Calculated properties

When KAs<sub>4</sub>O<sub>6</sub>Br (P6/mmm) is calculated with HSE06, the theoretical bandgap is 4.27 eV. We ran r2SCAN on WNiSi (Cmcm) and found that its theoretical bandgap is 0.00 eV. When Ca<sub>3</sub>Be<sub>2</sub>F<sub>10</sub> (P-1) is calculated with HSE06, the theoretical bandgap is 9.23 eV. We ran HSE06 on Ba(BrO<sub>3</sub>)<sub>2</sub> (barium bromate) (C2/c) and found that its theoretical bandgap is 6.00 eV. We ran r2SCAN on Ti<sub>4</sub>Cd<sub>5</sub>N<sub>3</sub> (R3m) and found that its theoretical bandgap is 0.00 eV. When AlOBr (aluminum oxide bromide) (Pmmn) is calculated with GW (G0W0 from r2SCAN), the theoretical bandgap is 7.03 eV. We ran HSE06 on RbLiO (P4/nmm) and found that its theoretical bandgap is 3.30 eV. We ran DD-r2SCANH with spin-orbit coupling on cubic barium metastannate and found that its theoretical bandgap is 3.71 eV. When BaSnO3 (Pm-3m) is measured, the band gap is 3.1 eV (perovskite). We ran r2SCAN+rVV10 on ordered Ba<sub>0.5</sub>Sr<sub>0.5</sub>Cu (P6<sub>3</sub>mc) and found that its theoretical bandgap is 0.00 eV. We ran r2SCAN on DyBeSi (P63/mmc) (remark: 4f levels left out) and found that its theoretical bandgap is 0.00 eV. We ran r2SCAN on CsAuF<sub>6</sub> (cesium hexafluoroaurate(V)) (P3m1) and found that its theoretical bandgap is 2.99 eV. We ran HSE06 on half-Heusler LuPtBi and found that its theoretical bandgap is 0.00 eV.